DFT results

At the HSE06 on r²SCAN geometries level, an O atom (of a hydroxyl; neighbours Zn at 1.97 Å (which has 4 O), In at 2.29 Å (6 O), In at 2.50 Å (6 O); H at 0.987 Å; 0.99 Å from the defect) at interstitial H (charge -1; as a hydroxyl; nearest metals Zn at 2.2 Å, Zn at 2.3 Å, In at 2.5 Å, In at 2.6 Å and In at 2.7 Å) in melt-quenched amorphous InGaZnO₄ (quench rate 270 K/ps) (remark: such values missed their lab check; a learned potential made the glass; metals trap two of the electrons, and in HSE06 such forms are almost never as stable as charge +1; includes a lasting rearrangement of the glass) shows a C_Q(¹⁷O) of -5.01 MHz and an electric-field-gradient (EFG) asymmetry η of 0.62.